Simulation summary

At the r2SCAN level, magnesium metastannate (MgSnO3) in P2_1/c, no. 14 shows a bulk modulus of 167 GPa.
According to r2SCAN, the (103) surface of LuBi3O6 in I-42m has a surface energy of 0.64 J/m².